Computed values

We ran r2SCAN on a neutral Se-site vacancy (V(Se)) (site 3 of 5) in Zn₆MgSe₅Te₂ in #160 (42 atoms/cell) and found that its average outward breathing displacement of the defect's nearest neighbours is -0.272 Å and its max. displacement of host atoms is 0.662 Å.
When a neutral O-site vacancy (V(O)) (6-fold site) in Ca₆GeO₈ in #225 (30 atoms/cell) is calculated with r2SCAN, the average outward breathing displacement of the defect's nearest neighbours is 0.032 Å and the max. displacement of host atoms is 0.039 Å.
We ran r2SCAN on a neutral O vacancy (site 3 of 3) in Ti4CO5 in P-1 (30-atom cell) and found that its average outward breathing displacement of the defect's nearest neighbours is 0.086 Å and its max. displacement of host atoms is 0.107 Å.
We ran r2SCAN on a neutral As-site vacancy (V(As)) (site 1 of 3) in Ga₃NAs₂ in #25 (24 atoms/cell) and found that its average outward breathing displacement of the defect's nearest neighbours is -0.244 Å and its max. displacement of host atoms is 0.715 Å.
When a neutral Br-site vacancy (V(Br)) (site 2 of 2) in NiSc₇Br₁₂ in #148 (40 atoms/cell) is calculated with r2SCAN, the average outward breathing displacement of the defect's nearest neighbours is -0.124 Å and the max. displacement of host atoms is 0.391 Å.
We ran r2SCAN on a neutral C-site vacancy (V(C)) (site 2 of 3) in Ta₅HfC₆ in #164 (48 atoms/cell) and found that its average outward breathing displacement of the defect's nearest neighbours is 0.044 Å and its max. displacement of host atoms is 0.048 Å.
We ran r2SCAN on a neutral Al-site vacancy (V(Al)) (site 1 of 5) in Al₅Ga₂P₄As₃ in #160 (42 atoms/cell) and found that its average outward breathing displacement of the defect's nearest neighbours is 0.039 Å and its max. displacement of host atoms is 0.067 Å.
We ran r2SCAN on a neutral In vacancy (site 1 of 4) in ZnIn5Te8 in C2 (28-atom cell) and found that its average outward breathing displacement of the defect's nearest neighbours is -0.264 Å and its max. displacement of host atoms is 0.302 Å.
When a neutral Ru-site vacancy (V(Ru)) in Co₂RuW in #123 (32 atoms/cell) is calculated with r2SCAN, the average outward breathing displacement of the defect's nearest neighbours is -0.038 Å and the max. displacement of host atoms is 0.104 Å.
We ran r2SCAN on a neutral Al-site vacancy (V(Al)) (site 3 of 3) in Al₃AgTi₂ in #38 (36 atoms/cell) and found that its average outward breathing displacement of the defect's nearest neighbours is -0.005 Å and its max. displacement of host atoms is 0.088 Å.
When neutral antisite Ru on the Si sublattice (Ru(Si)) (next to 3 Ru and 6 Ta) in RuTaSi in #11 (36 atoms/cell) is calculated with r2SCAN, the average outward breathing displacement of the defect's nearest neighbours is 0.028 Å and the max. displacement of host atoms is 0.058 Å.
When a neutral Mo-site vacancy (V(Mo)) in Co₃MoW₂ in #25 (36 atoms/cell) is calculated with r2SCAN, the average outward breathing displacement of the defect's nearest neighbours is -0.091 Å and the max. displacement of host atoms is 0.201 Å.
When neutral antisite Rh on the Ir sublattice (Rh(Ir)) in Ni₅Rh₂Ir in #139 (32 atoms/cell) is calculated with r2SCAN, the average outward breathing displacement of the defect's nearest neighbours is 0.001 Å and the max. displacement of host atoms is 0.013 Å.
When a neutral Nb-site vacancy (V(Nb)) (site 1 of 5) in FeWNb₁₄ in #123 (32 atoms/cell) is calculated with r2SCAN, the average outward breathing displacement of the defect's nearest neighbours is -0.119 Å and the max. displacement of host atoms is 0.119 Å.
We ran PBEsol on neutral antisite Mn on the Rh sublattice (Mn(Rh)) in RhIrMnHf in #216 (32 atoms/cell) and found that its average outward breathing displacement of the defect's nearest neighbours is -0.044 Å and its max. displacement of host atoms is 0.057 Å.
We ran PBEsol on a neutral Co vacancy in NbMnCoGa in F-43m (32-atom cell) and found that its average outward breathing displacement of the defect's nearest neighbours is -0.081 Å and its max. displacement of host atoms is 0.124 Å.
When a neutral Cl-site vacancy (V(Cl)) (site 1 of 2) in PdRb₂Cl₃I in #38 (28 atoms/cell) is calculated with r2SCAN, the average outward breathing displacement of the defect's nearest neighbours is 0.242 Å and the max. displacement of host atoms is 0.354 Å.
We ran r2SCAN on neutral antisite Bi on the Ag sublattice (Bi(Ag)) in Bi₆AgPt in #148 (32 atoms/cell) and found that its average outward breathing displacement of the defect's nearest neighbours is 0.229 Å and its max. displacement of host atoms is 0.272 Å.
We ran r2SCAN on a neutral P-site vacancy (V(P)) in BaLiP in #194 (24 atoms/cell) and found that its average outward breathing displacement of the defect's nearest neighbours is 0.190 Å and its max. displacement of host atoms is 0.190 Å.
When a neutral Mg-site vacancy (V(Mg)) in CuMgO₂ in #67 (32 atoms/cell) is calculated with r2SCAN, the average outward breathing displacement of the defect's nearest neighbours is 0.114 Å and the max. displacement of host atoms is 0.126 Å.
When a neutral Zn-site vacancy (V(Zn)) (site 2 of 3) in Zn₃Cu₃Pt₂ in #47 (32 atoms/cell) is calculated with r2SCAN, the average outward breathing displacement of the defect's nearest neighbours is -0.045 Å and the max. displacement of host atoms is 0.125 Å.
We ran r2SCAN on a neutral Pt-site vacancy (V(Pt)) (site 4 of 4) in Pt₈LaCa₃ in #1 (36 atoms/cell) and found that its average outward breathing displacement of the defect's nearest neighbours is -0.008 Å and its max. displacement of host atoms is 0.069 Å.
When a neutral Te vacancy (site 2 of 3) in ZrTaSeTe3 in P3m1 (24-atom cell) is calculated with r2SCAN+D3(BJ), the average outward breathing displacement of the defect's nearest neighbours is 0.006 Å and the max. displacement of host atoms is 0.022 Å.
We ran r2SCAN on a neutral Pd-site vacancy (V(Pd)) (site 2 of 5) in AgPd₁₂Mg₃ in #123 (32 atoms/cell) and found that its average outward breathing displacement of the defect's nearest neighbours is -0.024 Å and its max. displacement of host atoms is 0.037 Å.